Simulation summary

Q: What does DFT-r2SCAN give for GaInCu2Se2S2 (Fmm2, orthorhombic) (-0.75% uniaxial strain along [010])?
A: The longest Se bond length in the first coordination shell is 2.586 Å and the mean strain normal to the load axis is 0.225 %.

Q: What does PET-OMat-S (machine-learned potential) give for In4Cd4Sr3Ba (Pm, monoclinic)?
A: The heat of formation is -0.42 eV/atom.

Q: What does WC give for Rh2Cu3 (I4/mmm) (remark: doubtful)?
A: The net magnetization is 0.19 μB/atom.

Q: What does LAK give for In3Ni2Co (P4/mmm, tetragonal)?
A: The average DOS within approximately ±0.2 eV of the Fermi level is 0.387 states/eV per atom, the spin polarization around the Fermi energy is -19.81 % and the largest atomic spin magnetic moment is 1.463 μ_B.

Task: estimate the r2SCAN+SOC result for Be2Zn3CdSe3STe2 (P1).
Answer: heat of formation -0.72 eV/atom

Q: What does revTPSS give for Cu3MoTi4 (P4mm, tetragonal)?
A: The average DOS within approximately ±0.2 eV of the Fermi level is 0.847 states/eV per atom.

Q: What does DFT (LDA) give for HfSc2MgO6 (R-3, rhombohedral)?
A: The average electron effective mass is 2.49 m₀.

Q: What does WC give for BeZnS2 (P3m1)?
A: The volume per atom is 16.7 Å3/atom.

Q: What does DFT-r2SCAN give for Al3In2PAs4 (I-4m2, tetragonal)?
A: The lowest Γ-point phonon frequency excluding acoustic modes (imaginary reported as negative) is 50.75 cm⁻¹, the ε_∞ (isotropic average) is 9.259 and the directionally averaged long-wavelength refractive index is 3.043.

Q: What does DFT-PBEsol give for Sc3Si5 (P-62m) (remark: without LO-TO splitting)?
A: The highest optical phonon frequency at Γ is 427 cm⁻¹.

Task: estimate the DFT-HSE06 result for BaCaIrAgN (Imma) (-1% biaxial strain in the (001) plane).
Answer: theoretical band-gap energy 0.00 eV

Task: estimate the DFT-r2SCAN result for ZnNiPtTi (I-4m2, tetragonal).
Answer: mean magnitude of the group velocity on the Fermi surface 1.952 10⁵ m/s

Task: estimate the DFT (LDA) result for InMn4Nb (F-43m, cubic).
Answer: theoretical band-gap energy 0.00 eV

Task: estimate the AK13 result for PbHgCl6 (R-3, rhombohedral) (remark: doubtful).
Answer: ε_∞ (isotropic average) 4.619 and directionally averaged long-wavelength refractive index 2.149

Task: estimate the DFT-r2SCAN result for NbZnF6 (P312, trigonal) (+2.4% biaxial strain in the (0001) plane) (remark: without LO-TO splitting).
Answer: highest optical phonon frequency at Γ 612 cm⁻¹

Q: What does DFT-HSE06 give for Ti3TaCN (Imm2, orthorhombic)?
A: The theoretical band-gap energy is 0.00 eV.

Task: estimate the DFT-HSE06 result for LiK2Sb (R3m, rhombohedral).
Answer: theoretical band-gap energy 1.23 eV

Q: What does DFT (LDA) give for TaHfO4 (I41md, tetragonal) (on the lattice of HfVO4)?
A: The average DOS within approximately ±0.4 eV of the Fermi level is 0.431 states/eV per atom.

Task: estimate the DFT (LDA) result for Zr3Sc (Pmm2, orthorhombic) (remark: doubtful: it includes the strain energy of another functional's geometry).
Answer: heat of formation 0.01 eV/atom

Task: estimate the rev-vdW-DF2 result for O1-nickel dioxide (P-3m1, trigonal) (+0.75% uniaxial strain along [1-100]).
Answer: energy difference ΔE with respect to the unstrained lattice 0.486 meV atom⁻¹ and applied uniaxial stress (σ > 0 for tension) 2.318 GPa

Q: What does DFT-PBEsol give for B19 PtV?
A: The heat of formation is -0.58 eV/atom.

Q: What does SevenNet-0 (machine-learned potential) give for LaAg2GeSi (I4mm) (+1.2% biaxial strain in the (001) plane)?
A: The volume per atom is 20.8 Å3/atom.

Q: What does PET-OMat-S (machine-learned potential) give for Ag2Sr2PAs (P-6m2, hexagonal)?
A: The volume per atom is 24.7 Å3/atom.

Q: What does vdW-DF3-opt2 give for HfSnO4 (I-4m2) (+1.6% biaxial strain in the (110) plane)?
A: The volume per atom is 14.3 Å3/atom.